* CoAu2CuSn2 [No. 71]: PBEsol+SOC (remark: not the ground state) magnetic moment per atom 0.14 μ_B/atom